Computed values

* GaOBr (Pca21, No. 29): r²SCAN+rVV10 density-of-states mass m_d* for holes 3.0 m_0, N_V (300 K) 1.3e+20 cm^-3, E(VB) − E(VB−1) 0.06 eV
* USb2S6 (C2/m, No. 12): r²SCAN+rVV10 density-of-states mass m_d* for holes 9.0 m_0, N_V (300 K) 6.7e+20 cm^-3, E(VB) − E(VB−1) 0.10 eV